1. gallium(III) nitride, complex of Ca substituting for Ga and Mn substituting for Ga, charge +1, spin 1, about Cs symmetry, nucleus: Ga with 4 N at 1.92 to 2.03 Å, 3.2 Å from the atom with the most spin, mean of 2 alike: r2SCAN on HSE06 geometries quadrupole coupling eQVzz/h of ⁶⁹Ga 24.7 MHz, net spin on the atom (in its Voronoi cell) 0.009 electrons